Calculated properties

surface-bound Br atom on Si-terminated Mo5Si3(110) by detailed balance with unit sticking on rev-vdW-DF2 (remark: this method missed its lab check on binding energies) -> log10 of the thermal desorption rate constant k_des in s⁻¹ at 200 °C -22.4, log10 of the thermal desorption rate constant k_des in s⁻¹ at 300 °C -16.0, log10 of the thermal desorption rate constant k_des in s⁻¹ at 400 °C -11.5